Computed values

Ta₂Mo₄CrWN₄ [I4mm] | DFT (LDA) (remark: doubtful: it includes the strain energy of another functional's geometry) | alloy formation enthalpy from the P4mm parent compounds TaMo₂CrN₂ and TaMo₂WN₂ -19.96 meV per atom